Computed values

- HfGeSi4N8 in Pm, +2.4% biaxial strain in the (001) plane, other dimensions held: PBE conduction-band effective mass 0.88 m₀
- spinel zinc indate, -1% [110] uniaxial strain: PBEsol conduction-band effective mass 0.18 m₀
- yttrium scandium gallium nitride YScGaN₃ in P3m1: GLLB-SC conduction-band effective mass 0.44 m₀
- cadmium zinc sulfide CdZnS₂ in P3m1, +2% (0001) biaxial strain: LDA conduction-band effective mass 0.12 m₀
- gallium aluminum arsenide Ga₃AlAs₄ in P3m1: LDA conduction-band effective mass 0.06 m₀
- InGa2P3 in Cm: PBEsol conduction-band effective mass 0.18 m₀
- orthorhombic zinc silicon nitride in Pna2₁, -1.5% [100] uniaxial strain: PBEsol conduction-band effective mass 0.34 m₀
- PbZnI4 in P3m1, +2.4% biaxial strain in the (0001) plane: PBE+D3(BJ) conduction-band effective mass 0.51 m₀
- GeSi7C8 in Pm, on the lattice of SnSi7C8: r2SCAN conduction-band effective mass 0.35 m₀
- Al3InN4 in Pm-3m, at 9 GPa: r2SCAN conduction-band effective mass 0.37 m₀
- Bi3AsO7 in P-1, -1% biaxial strain in the (001) plane: LDA conduction-band effective mass 0.95 m₀
- magnesium zirconium tin oxide Mg₂ZrSnO₆ in Fm3̄m: WC conduction-band effective mass 0.27 m₀
- TiF₂Cl₂ in Cmmm, -0.5% (010) biaxial strain: LDA (remark: doubtful) conduction-band effective mass 1.30 m₀
- Cs₃Rb₂Br₂I₃ in I4/mmm, +1.6% [001] uniaxial strain: PBEsol conduction-band effective mass 0.36 m₀
- potassium scandium tetrafluoride in I4̄m2: PBEsol+SOC conduction-band effective mass 2.12 m₀
- HfSnSi₂O₈ in I4̄m2: PBEsol conduction-band effective mass 0.40 m₀
- gold aluminum fluoride AuAlF₄ in Cmmm, lattice parameters set to AgAlF₄ values: MS2 conduction-band effective mass 0.67 m₀
- sodium lutetium sulfide in R3̄m: PBEsol+D3 conduction-band effective mass 0.45 m₀
- orthorhombic sodium fluoborate, applied [010]–[001] shear of +2.4%: PBEsol conduction-band effective mass 0.64 m₀
- Hf2SSe3 in P3m1, +2.4% uniaxial strain along [11-20]: PBE+D3(BJ) conduction-band effective mass 0.44 m₀
- BAl₂N₃ in P6₃mc: PBE conduction-band effective mass 0.50 m₀
- LiNbO3-type lithium metatantalate, (0001) plane strained biaxially by +2.4%, remaining dimensions unchanged: GLLB-SC conduction-band effective mass 1.25 m₀
- barium yttrium protactinium oxide Ba₂YPaO₆ in Fm3̄m, at 5 gigapascals: PBEsol (remark: doubtful) conduction-band effective mass 7.33 m₀
- Sn₃Ge₃N₈ in Pm, -2% (001) biaxial strain: LDA conduction-band effective mass 0.20 m₀
- Ge2ZrSiO6 in Pmm2: r2SCAN conduction-band effective mass 0.38 m₀
- tungsten molybdenum sulfide W₃MoS₈ in Pmm2, (010) plane strained biaxially by +1.6%, remaining dimensions unchanged: GFN1-xTB (tight binding) conduction-band effective mass 0.72 m₀
- Pb₃S₂Se in I4/mmm: PW91 conduction-band effective mass 0.14 m₀
- Ba3ZrTi2O9 in P-3m1, +4.5% shear strain between [0001] and [1-100]: PBEsol conduction-band effective mass 0.60 m₀
- cubic caesium lead bromide, +0.8% [111] uniaxial strain: GLLB-SC conduction-band effective mass 0.25 m₀
- InAlO3 in R3c, +1% biaxial strain in the (0001) plane: PBEsol conduction-band effective mass 0.28 m₀
- tin zinc oxide Sn₃ZnO₄, nanosheet, biaxial strain ε_∥ = +1.5%: PBEsol conduction-band effective mass 0.60 m₀
- CsAu₃PCl in P3m1: PBEsol conduction-band effective mass 0.16 m₀